compound  symmetry  functional  result
Li2NbI6  R-3, no. 148  HSE06  sizes of the largest moments within atomic spheres (Nb) 0.79 μB
BaPa(PO4)2  C2/c, no. 15  HSE06  sizes of the largest moments within atomic spheres (Pa) 0.83 μB